First-principles data

| crystal | case | method | remark | result |
|---|---|---|---|---|
| abstraction SiH(CH<sub>3</sub>)<sub>3</sub>(g) + O(g) → SiH(CH<sub>2</sub>)(CH<sub>3</sub>)<sub>2</sub>(g) + OH(g) | - | PW6B95-D3(BJ)//ωB97X-D3(BJ) | the same calculation in ωB97M-V missed its lab check on activation energies | activation enthalpy at 298 K relative to the separated reactants on the triplet surface 7.3 kJ/mol |
| isolated slab of 16 cation layers cleaved from bulk rutile SnO<sub>2</sub> (P42/mnm) along the (001) plane | bare | r2SCAN+rVV10 | not checked against measurements | surface energy γ (mean of both faces) 2.3 J m-2; ΔE vs. bulk rutile (P42/mnm) 413.2 meV per cation; magnitude of the vacuum-level step across the film 0.00 eV |
| amorphous oxide with a metal composition of In:Ga:Zn = 1:1:4 | Zn atom (bonded to 4 O; 3.64 Å from the defect) at an O vacancy holding one H (charge -1; as H on metal; the missing O was bonded to 1 Ga and 2 Zn; nearest metals Zn at 1.6 Å, Zn at 1.7 Å, Zn at 2.1 Å, Zn at 2.2 Å and Zn at 3.3 Å) | r2SCAN meta-GGA | such values missed their lab check; a learned potential made the glass; it may ionize in a larger cell; metals trap two of the electrons, and in HSE06 such forms are almost never as stable as charge +1; includes a lasting rearrangement of the glass | ⁶⁷Zn quadrupole coupling C_Q (eQV_zz/h) 19.8 MHz; quadrupolar asymmetry 0.33 |
| OH/H<sub>2</sub>O-terminated GaN(0001), with OH on 3/4 and H<sub>2</sub>O on 1/4 of the topmost Ga atoms | aniline adsorbed, 1.05 nm² cell | transition-state theory on rev-vdW-DF2//r2SCAN+rVV10 | not checked against measurements; the polar slab has an unscreened field; the slab has a lower form | activation energy of non-dissociative desorption at 250 °C (Arrhenius) 0.57 eV; log10 of the molecular desorption rate constant in s⁻¹ at 150 °C 10.7; log10 of the molecular desorption rate constant in s⁻¹ at 250 °C 12.0; log10 of the molecular desorption rate constant in s⁻¹ at 350 °C 12.9 |